Simulation summary

Task: estimate the binary-encounter-Bethe (BEB) theory on G0W0 levels//ωB97X-D3(BJ) result for gaseous AlMe2(NC4H8) (name: dimethyl(pyrrolidino)aluminium) (remark: this method missed its lab check).
Answer: σ_max (total electron-impact ionization) 23.4 Å²

Q: What does hybrid DFT (HSE06) give for an N vacancy with added 2 H near the interface of Al2O3 on GaN(0001) (1.5 Å into the GaN from interface 1, the Ga face, (0001), of GaN against Al2O3) (remark: one site in one model; a metastable level; the passivant doesn't stay bonded at the defect; the defect moves or rebonds away from this site; includes a wider rearrangement of the stack; its depth differs with its charge; this method missed its lab check)?
A: The thermodynamic charge-state transition energy (+3/+2) from the valence band top of GaN is 2.75 eV.